Calculated properties

r2SCAN+rVV10 gives K2ZnGeTe4 (space group I-42m) a bulk modulus B0 of 23 GPa.
DFT-r2SCAN predicts that a neutral oxygen vacancy defect in orthorhombic CaVO3 (space group Pnma) has a change in net spin moment caused by a single vacancy of 2 μ_B.
DFT-r2SCAN predicts that monoclinic O9 Sc1 V3 (space group C2/c) has a bulk modulus B0 of 34 GPa.
r2SCAN+rVV10 predicts that Na6MnTe4 (space group P63mc) has a largest atom-resolved magnetic moment of 4.32 μ_B, a magnetization of 0.00 T and an E(lowest non-FM order) − E(FM) of -2 meV per magnetic atom.
r2SCAN+U gives LiMnI3 (space group R-3) a density of 4.59 g/cm3 and a signed distance to the hull of all other phases (positive above) of 40 meV per atom.
DFT-PBEsol predicts that the (11-20) hexagonal As1 Ta3 Te3 surface (space group P63/m) has an E_surf of 1.05 J/m2.
r2SCAN+rVV10 predicts that the (100) weberite Sr2Sb2O7 surface (remark: may be polar) has an E_surf of 1.66 J/m2.
r2SCAN+U+rVV10 predicts that the (311) murdochite-type Mg6MnO8 surface (remark: may be polar) has an E_surf of 2.19 J/m2.
DFT-r2SCAN gives the (0001) trigonal In1 Si1 Te3 surface (space group P-31m) a valence band maximum below the vacuum level of 5.46 eV.
DFT-r2SCAN predicts that Th2Se3 (space group Pnma) (remark: the magnetic order is undecided) has a largest atom-resolved magnetic moment of 0.05 μ_B, a magnetization of 0.02 T and an absolute value of the spin polarization at EF of 28 %.
r2SCAN+rVV10 gives orthorhombic Cd1 Cs1 Tb1 Te3 (space group Cmcm) a bulk modulus B0 of 22 GPa.
r2SCAN+rVV10 predicts that a neutral selenium vacancy defect in orthorhombic Cs1 Hg1 Pr1 Se3 (space group Cmcm) (Se-rich) has an E_f of 1.90 eV.
DFT-r2SCAN gives cubic Ge32 Nb1 Si31 (space group P-43m) a rigidity modulus of 50 GPa and an elastic modulus of 124 GPa.
r2SCAN0 gives BaHf7IrO16 (space group P1) a calculated band gap of 3.80 eV.
r2SCAN+rVV10 predicts that orthorhombic Cs2 Mn3 S4 (space group Ibam) has a rigidity modulus of 20 GPa and an elastic modulus of 49 GPa.
DFT-r2SCAN predicts that the (212) tetragonal Cu1 Er1 Pt2 surface (space group P4/mmm) has an E_surf of 1.60 J/m2.
DFT-r2SCAN gives triclinic Au1 O6 Sm3 (space group P-1) a bulk modulus B0 of 142 GPa.
DFT-r2SCAN predicts that the (21-31) hexagonal Al9 Ba1 Fe2 surface (space group P6/mmm) has an E_surf of 1.33 J/m2.
DFT-r2SCAN predicts that the (110) surface of Y3Mg2Ru (space group Cmmm) has a WF of 3.12 eV.
r2SCAN+rVV10 gives orthorhombic Cu2 S2 Si1 Te2 Zn1 (space group Fmm2) a bulk modulus B0 of 70 GPa.
DFT-r2SCAN gives tetragonal La8 Pt17 Sb14 (space group I4cm) a net magnetic moment μ of 0.00 Bohr magnetons per atom.
DFT-r2SCAN gives Cu8NiGa7O16 (space group P1) a density of 5.83 g/cm3, a signed distance to the hull of all other phases (positive above) of 168 meV per atom and a cohesive energy of 4.44 eV per atom.
r2SCAN+rVV10 predicts that the (10-10) trigonal Al3 O2 Sc9 surface (space group P-3m1) has a WF of 3.48 eV.
DFT-r2SCAN gives orthorhombic Ca1 I3 K1 (space group Cmcm) a rigidity modulus of 8 GPa and an elastic modulus of 20 GPa.